Computed values

r2SCAN+rVV10 run on clean (100)-oriented TiN surface, trimethylindium adsorbed on a full inhibitor layer of butanethiol (bound by BuSH → C4H9S* + ½ H2; 5.6 per nm²), less one molecule per cell,, 1.78 nm² supercell (remark: not checked against measurements; its electronic state is in doubt; the reference layer relaxed to a lower form) finished: molecular adsorption energy, E(surface + molecule) − E(surface) − E(molecule) = -0.45 eV
transition-state theory on HSE06-D3(BJ)//r2SCAN+rVV10 run on amorphous HfO2 with 6.7 OH per nm², octylphosphonic acid adsorbed, 2.39 nm² cell (remark: not checked against measurements; one patch of a glass that a learned potential made) finished: molecular desorption activation energy from the local Arrhenius slope at 250 °C = 2.49 eV, log10 k_des (k_des in s⁻¹) for desorption of the intact molecule at 150 °C = -7.5, log10 k_des (k_des in s⁻¹) for desorption of the intact molecule at 250 °C = -1.8, log10 k_des (k_des in s⁻¹) for desorption of the intact molecule at 350 °C = 2.1, log10 k_des (k_des in s⁻¹) for desorption of the intact molecule at 450 °C = 4.8
ωB97M-V//r2SCAN+rVV10 run on Si₀.₅Ge₀.₅(100)(2×1) at 1 ML H coverage (one H on each dimer atom), reaction Si-H* + Hf(NEtMe)4 → Si-Hf(NEtMe)3* + HNEtMe (Hf(NEtMe)4 = tetrakis(ethylmethylamido)hafnium), 1.22 nm² supercell (remark: r2SCAN+rVV10 missed its lab check on barriers; crowded by its periodic images; one random arrangement of the alloy) finished: activation barrier from the adsorbed state = 0.85 eV
transition-state theory on optB88-vdW//r2SCAN+rVV10 run on bare Ru(0001), reaction Ru(EtCp)2 → C14H17Ru* + H* (by C-H scission; Ru(EtCp)2 = bis(ethylcyclopentadienyl)ruthenium) at a full inhibitor layer of benzenethiol (bound by PhSH → C6H5S* + ½ H2; 1.9 per nm²), less one molecule per cell,, 1.57 nm² cell, gas at 10 Pa (remark: not checked against measurements; an unconfirmed saddle; assumes that the H is carried off; the inhibitors move aside, over an unknown barrier; with estimated vibrations) finished: common logarithm of the net per-site reaction rate in s⁻¹ at 150 °C, competition from other reactions ignored = 4.0, common logarithm of the net per-site reaction rate in s⁻¹ at 250 °C, competition from other reactions ignored = 4.1, common logarithm of the net per-site reaction rate in s⁻¹ at 350 °C, competition from other reactions ignored = 4.1